We ran DFT-LDA on tetragonal potassium bifluoride (I4/mcm, tetragonal) (+1.5% [100] uniaxial strain, lateral dimensions fixed) and found that its mean distance to the nearest neighbour is 1.522 Å, its shortest distance from F to its first shell of neighbours is 1.145 Å and its longest distance from F to its first shell of neighbours is 1.145 Å.

When trigonal C2SiW (P3m1, trigonal) (+1.12% [11-20]/[0001] shear strain) is calculated with GGA-PBEsol, the mean distance to the nearest neighbour is 1.940 Å, the shortest distance from C to its first shell of neighbours is 1.887 Å and the longest distance from C to its first shell of neighbours is 2.093 Å.

We ran GGA-PBEsol on calcite-type iron carbonate (+6.75% [1-100]/[0001] shear strain) and found that its mean distance to the nearest neighbour is 1.447 Å, its shortest distance from Fe to its first shell of neighbours is 2.059 Å and its longest distance from Fe to its first shell of neighbours is 2.161 Å.

We ran GGA-PBEsol on MnPtNi6 (Fm-3m) (+2.25% uniaxial strain along [001], other dimensions held) and found that its mean distance to the nearest neighbour is 2.519 Å, its shortest distance from Ni to its first shell of neighbours is 2.519 Å and its longest distance from Ni to its first shell of neighbours is 2.548 Å.

When monoclinic GeSi7Ti4 (C2, monoclinic) (+3% [001] uniaxial strain, lateral dimensions fixed) is calculated with r2SCAN meta-GGA, the mean distance to the nearest neighbour is 2.549 Å, the shortest distance from Si to its first shell of neighbours is 2.515 Å and the longest distance from Si to its first shell of neighbours is 3.274 Å.

We ran GGA-PBE on cubic hafnium dihydride (Fm-3m, cubic) (in the TiH2 lattice) and found that its mean distance to the nearest neighbour is 1.914 Å and its mean distance from the Hf site to its 8 nearest neighbours is 1.914 Å.

When orthorhombic AuPdSn8 (C222, orthorhombic) (+3.38% [001]/[100] shear strain) is calculated with GGA-PBE, the mean distance to the nearest neighbour is 2.839 Å, the shortest distance from Au to its first shell of neighbours is 2.882 Å and the longest distance from Au to its first shell of neighbours is 2.952 Å.

We ran GGA-PBE on rhombohedral B2CaO6Pt (R-3, rhombohedral) (+1.5% biaxial strain in (10-10), no Poisson relaxation) and found that its mean distance to the nearest neighbour is 1.557 Å, its shortest distance from Ca to its first shell of neighbours is 2.410 Å and its longest distance from Ca to its first shell of neighbours is 2.430 Å.

We ran GGA-PBE on tetragonal NbNiRuSi2 (I-4m2, tetragonal) (in the ZrRuNiSi2 lattice) and found that its mean distance to the nearest neighbour is 2.456 Å and its mean distance from the Nb site to its 16 nearest neighbours is 3.050 Å.

When orthorhombic N7V2W5 (Amm2, orthorhombic) (+4.5% [010]/[001] shear strain) is calculated with GGA-PBE, the mean distance to the nearest neighbour is 2.142 Å, the shortest distance from V to its first shell of neighbours is 2.127 Å and the longest distance from V to its first shell of neighbours is 2.175 Å.

When tetragonal As2In6P3Sb (P-4m2, tetragonal) (+3% [100]/[001] shear strain) is calculated with GGA-PBEsol, the mean distance to the nearest neighbour is 2.592 Å, the shortest distance from Sb to its first shell of neighbours is 2.751 Å and the longest distance from Sb to its first shell of neighbours is 2.782 Å.

We ran PBE+D3(BJ) on monoclinic palladium(II) bromide (C2/c, monoclinic) (+2.4% [001]/[010] shear strain) and found that its mean distance to the nearest neighbour is 2.453 Å, its shortest distance from Pd to its first shell of neighbours is 2.452 Å and its longest distance from Pd to its first shell of neighbours is 2.456 Å.

When trirutile cobalt tantalate (+1.5% [100] uniaxial strain, lateral dimensions fixed) is calculated with GGA-PBEsol, the mean distance to the nearest neighbour is 1.995 Å, the shortest distance from O to its first shell of neighbours is 1.974 Å and the longest distance from O to its first shell of neighbours is 2.095 Å.

We ran GGA-PBEsol on monoclinic K3Nb2O9Ta (Cm, monoclinic) (+3% biaxial strain in (001), no Poisson relaxation) and found that its mean distance to the nearest neighbour is 2.077 Å, its shortest distance from O to its first shell of neighbours is 1.874 Å and its longest distance from O to its first shell of neighbours is 2.268 Å.

When tetragonal O6PbSn2Sr (P4/mmm, tetragonal) (in the CaPbSn2O6 lattice) is calculated with GGA-PBEsol, the mean distance to the nearest neighbour is 2.189 Å and the mean distance from the Sr site to its 12 nearest neighbours is 2.845 Å.

We ran GGA-PBE on monoclinic AlGa3N4 (Cm, monoclinic) (+3% biaxial strain in (001), no Poisson relaxation) and found that its mean distance to the nearest neighbour is 1.971 Å, its shortest distance from N to its first shell of neighbours is 1.931 Å and its longest distance from N to its first shell of neighbours is 2.045 Å.

When hexagonal cadmium chloride (P6_3mc, hexagonal) (in the CdBr2 lattice) is calculated with PBE+D3(BJ), the mean distance to the nearest neighbour is 2.692 Å and the mean distance from the Cl site to its 3 nearest neighbours is 2.692 Å.

When tetragonal GeN8Si3Zn4 (P-4, tetragonal) (+1.6% biaxial strain in (110), no Poisson relaxation) is calculated with r2SCAN meta-GGA, the mean distance to the nearest neighbour is 1.843 Å, the shortest distance from N to its first shell of neighbours is 1.760 Å and the longest distance from N to its first shell of neighbours is 2.074 Å.

We ran r2SCAN meta-GGA on TaNbN2 (C2/m) (+3% shear strain between [001] and [010]) and found that its mean distance to the nearest neighbour is 2.132 Å, its shortest distance from Nb to its first shell of neighbours is 2.173 Å and its longest distance from Nb to its first shell of neighbours is 2.373 Å.

When hexagonal N5Nb3Ta2 (P-6m2, hexagonal) (+2.4% biaxial strain in (0001), no Poisson relaxation) is calculated with GGA-PBEsol, the mean distance to the nearest neighbour is 2.244 Å, the shortest distance from Ta to its first shell of neighbours is 2.241 Å and the longest distance from Ta to its first shell of neighbours is 2.251 Å.

When monoclinic HgS4Zn3 (Pm, monoclinic) (+3% biaxial strain in (010), no Poisson relaxation) is calculated with r2SCAN meta-GGA, the mean distance to the nearest neighbour is 2.403 Å, the shortest distance from Zn to its first shell of neighbours is 2.345 Å and the longest distance from Zn to its first shell of neighbours is 2.433 Å.

When trigonal Al2Ge2Sr (P-3m1, trigonal) (in the CaAl2Ge2 lattice) is calculated with GGA-PBEsol, the mean distance to the nearest neighbour is 2.631 Å and the mean distance from the Sr site to its 6 nearest neighbours is 3.045 Å.

When rhombohedral C5Hf2Zr3 (R-3m, rhombohedral) (in the Hf2Ta3C5 lattice) is calculated with r2SCAN meta-GGA, the mean distance to the nearest neighbour is 2.259 Å and the mean distance from the Zr site to its 6 nearest neighbours is 2.273 Å.

We ran GGA-PBEsol on tetragonal CdNa2Se4Sn (I-42m, tetragonal) (in the Na2CdSnTe4 lattice) and found that its mean distance to the nearest neighbour is 2.813 Å and its mean distance from the Se site to its 2 nearest neighbours is 2.650 Å.